Task: estimate the transition-state theory on rev-vdW-DF2//r2SCAN+rVV10 (no better than guessing on published processes) result for the initial uptake of bis(ethylcyclopentadienyl)ruthenium after the inhibitor hexamethyldisilazane (100 Pa; a full layer wherever it stays) on bare Cu(111) vs. methylated a-SiO2 as a SiOCH model (2.8 nm⁻² Si-CH3, 1.4 nm⁻² OH) (precursor at 10 Pa) (remark: this method missed its lab check on sticking probabilities; first steps on ideal surfaces, not a film's selectivity; one patch of a glass that a learned potential made; the limits are for a further step that takes 1 s or no time; the slab may have a lower form; this approach missed its lab check on selectivity; uptake on Cu(111) may be too high).
Answer: lower limit of log10 r_uptake(Cu(111)) − log10 r_uptake(SiOCH) at 150 °C 23.0, lower limit of log10 r_uptake(Cu(111)) − log10 r_uptake(SiOCH) at 250 °C 17.7, lower limit of log10 r_uptake(Cu(111)) − log10 r_uptake(SiOCH) at 350 °C 14.2, upper limit of log10 of the uptake rate on Cu(111) over that on SiOCH at 150 °C 25.2, upper limit of log10 of the uptake rate on Cu(111) over that on SiOCH at 250 °C 19.4 and upper limit of log10 of the uptake rate on Cu(111) over that on SiOCH at 350 °C 15.6